DFT results

PBEsol run on CoPt3GeSi3 (Pm), (010) in-plane biaxial strain of -1.6% finished: volume = 14 Å³/atom
HSE06 run on BeHg3S2Se2 (R3m), constrained to the BeCd3S2Se2 lattice finished: calculated smallest direct gap = 0.565 eV